[PBEsol] ordered In0.5Ga0.5Sb (11-20) surface in P3m1, trigonal, 6.8 Å thick layer: valence band maximum below the vacuum level = 4.83 eV
[PBE] BaSrHf2O6 in Cmmm, orthorhombic, neutral interstitial Sr, relative to the pure elements, supercell of 30 atoms: ΔE_f = 6.39 eV
[PBEsol] BaSrTiPbO6 in Cm, monoclinic (remark: doubtful): hole effective mass (harmonic mean over directions) = 2.141 mₑ
[PBE] ordered W0.5Mo0.5Al5 in P312, trigonal, Zn at the Al position (site 3 of 5), 1 of 30 replaced: DOS within ~0.4 eV of E_F = 0.196 states/eV per atom